Simulation summary

We ran DFT-HSE06 on the C-In pair (CO–InHf) in monoclinic hafnia (charge 0, spin 1/2, on the O site with 3 Hf at a mean 2.08 Å, about C1 symmetry, nucleus: C with 1 O at 1.45 Å, 1 In at 2.10 Å and 1 Hf at 2.24 Å, part of the defect and with the most spin) and found that its isotropic ¹³C hyperfine coupling constant is 100 MHz, its anisotropic ¹³C HFC A<sub>aniso</sub> (A∥ = A<sub>iso</sub> + 2A_aniso) is 67.6 MHz, its N↑ − N↓ in the atom's Voronoi cell is 0.754 electrons, its atomic s spin population ρ<sub>s</sub> (PAW sphere) is 0.027 electrons and its spin-up minus spin-down p occupation in the atom's PAW sphere is 0.370 electrons. We ran DD-PBE0 on HSE06 geometries on the C-Zr pair (CAl–ZrAl) in sapphire (aluminum oxide) (charge -1, spin 1/2, about C1 symmetry, nucleus: C with 1 O at 1.28 Å and 1 Zr at 2.24 Å, part of the defect and with the most spin) (remark: this charge is never the stable one) and found that its isotropic ¹³C hyperfine coupling constant is 196 MHz, its anisotropic ¹³C HFC A<sub>aniso</sub> (A∥ = A<sub>iso</sub> + 2A_aniso) is 81.3 MHz and its N↑ − N↓ in the atom's Voronoi cell is 0.701 electrons. When the Be-Be pair (BeC–BeC) in cubic diamond (carbon) (charge 0, spin 1, about C3v symmetry, nucleus: C with 4 C at 1.54 to 1.55 Å, 2.46 Å from the atom with the most spin, mean of 3 alike) is calculated with r2SCAN on HSE06 geometries (remark: in a test radical the isotropic part was over 25% off the all-electron value), the isotropic ¹³C hyperfine coupling constant is 6.35 MHz and the anisotropic ¹³C HFC A<sub>aniso</sub> (A∥ = A<sub>iso</sub> + 2A_aniso) is 1.73 MHz. We ran PBEsol on HSE06 geometries on the S-N pair (S<sub>C</sub>–N<sub>i</sub>) in 4H-silicon carbide (4H polytype, charge 0, spin 1/2, on the hexagonal site of C, about C1 symmetry, nucleus: C with 4 Si at 1.86 to 1.90 Å, 1.86 Å from the atom with the most spin) (remark: this charge is never the stable one; rough, as it's sensitive to the k-mesh) and found that its isotropic ¹³C hyperfine coupling constant is 21.7 MHz and its anisotropic ¹³C HFC A<sub>aniso</sub> (A∥ = A<sub>iso</sub> + 2A_aniso) is 1.72 MHz. When the C-C pair (CN–CN) in sinoite (disilicon dinitride oxide) (charge -1, spin 1/2, about C1 symmetry, nucleus: C with 3 Si at 1.78 to 1.80 Å, part of the defect and with the most spin) is calculated with DFT-HSE06, the isotropic ¹³C hyperfine coupling constant is 45.0 MHz, the anisotropic ¹³C HFC A<sub>aniso</sub> (A∥ = A<sub>iso</sub> + 2A_aniso) is 56.7 MHz, the N↑ − N↓ in the atom's Voronoi cell is 0.652 electrons, the atomic s spin population ρ<sub>s</sub> (PAW sphere) is 0.017 electrons and the spin-up minus spin-down p occupation in the atom's PAW sphere is 0.316 electrons. When C on Si's site next to S on O's site in α-quartz SiO2 (space group P3221) (charge -1, spin 1/2, about C1 symmetry, nucleus: C with 3 O at 1.33 to 1.36 Å, part of the defect and with the most spin) is calculated with DD-PBE0 on HSE06 geometries (remark: a lower, rearranged state exists), the isotropic ¹³C hyperfine coupling constant is 479 MHz, the anisotropic ¹³C HFC A<sub>aniso</sub> (A∥ = A<sub>iso</sub> + 2A_aniso) is 71.9 MHz and the N↑ − N↓ in the atom's Voronoi cell is 0.675 electrons. When C on B's site next to C on N's site in BN (space group F-43m) (charge +1, spin 1/2, about Cs symmetry, nucleus: C with 1 C at 1.50 Å and 3 N at 1.51 to 1.52 Å, part of the defect, 1.5 Å from the atom with the most spin) is calculated with PBEsol on HSE06 geometries, the isotropic ¹³C hyperfine coupling constant is -8.80 MHz, the anisotropic ¹³C HFC A<sub>aniso</sub> (A∥ = A<sub>iso</sub> + 2A_aniso) is 0.45 MHz and the N↑ − N↓ in the atom's Voronoi cell is 0.000 electrons.